Simulation summary

r2SCAN meta-GGA run on orthorhombic Cs2(NO2)Cl (Pmm2, orthorhombic) finished: electronic permittivity by r2SCAN = 2.57
r2SCAN meta-GGA run on PbYCuS3 (Cmcm) finished: electronic permittivity by r2SCAN = 8.72
r2SCAN meta-GGA run on orthorhombic RbYZnS3 (Cmcm, orthorhombic) finished: electronic permittivity by r2SCAN = 4.46
r2SCAN meta-GGA run on orthorhombic silver tricyanomethanide (Cmcm, orthorhombic) finished: electronic permittivity by r2SCAN = 2.57
r2SCAN meta-GGA run on orthorhombic Ac3AlO6 (Cmc21, orthorhombic) finished: electronic permittivity by r2SCAN = 3.70
r2SCAN meta-GGA run on trigonal CaBe2P2 (P-3m1, trigonal) finished: electronic permittivity by r2SCAN = 8.60
r2SCAN meta-GGA run on rhombohedral BaCeCl6 (R-3, rhombohedral) finished: electronic permittivity by r2SCAN = 3.11
r2SCAN meta-GGA run on grossite (calcium dialuminate) finished: electronic permittivity by r2SCAN = 2.68
r2SCAN meta-GGA run on tetragonal lithium hydroxide (P4/nmm, tetragonal) finished: electronic permittivity by r2SCAN = 2.19
r2SCAN meta-GGA run on tetragonal NaLi2Sb (I-4m2, tetragonal) finished: electronic permittivity by r2SCAN = 8.11
r2SCAN meta-GGA run on rhombohedral magnesium orthoborate (R-3c, rhombohedral) finished: electronic permittivity by r2SCAN = 2.85
r2SCAN meta-GGA run on In2GaAlO6 (P-6m2) finished: electronic permittivity by r2SCAN = 3.85
r2SCAN meta-GGA run on InNbO4 (P2/c) finished: electronic permittivity by r2SCAN = 4.84
r2SCAN meta-GGA run on Na2Ca5I12 (C2/m) finished: electronic permittivity by r2SCAN = 3.30
r2SCAN meta-GGA run on monoclinic CuScTeSe (P21/m, monoclinic) finished: electronic permittivity by r2SCAN = 10.72
r2SCAN meta-GGA run on trigonal CuSbPoI2 (P3m1, trigonal) finished: electronic permittivity by r2SCAN = 11.56
r2SCAN meta-GGA run on monoclinic Sr2ZnTeO6 (C2/m, monoclinic) finished: electronic permittivity by r2SCAN = 3.92
r2SCAN meta-GGA run on tetragonal HgCdGeTe4 (I-4, tetragonal) finished: electronic permittivity by r2SCAN = 11.25
r2SCAN meta-GGA run on monoclinic lead cyanamide (C2/m, monoclinic) finished: electronic permittivity by r2SCAN = 5.52
r2SCAN meta-GGA run on trigonal Ag2ZrBr6 (P-31m, trigonal) finished: electronic permittivity by r2SCAN = 5.28
r2SCAN meta-GGA run on tetragonal Sr(PF6)Cl (P4/nmm, tetragonal) finished: electronic permittivity by r2SCAN = 2.20
r2SCAN meta-GGA run on trigonal Sc2WO6 (P321, trigonal) finished: electronic permittivity by r2SCAN = 4.89
r2SCAN meta-GGA run on ZrCl2 (P63/mmc) finished: electronic permittivity by r2SCAN = 8.98
r2SCAN meta-GGA run on tetragonal KAg2SbS4 (I-42m, tetragonal) finished: electronic permittivity by r2SCAN = 5.92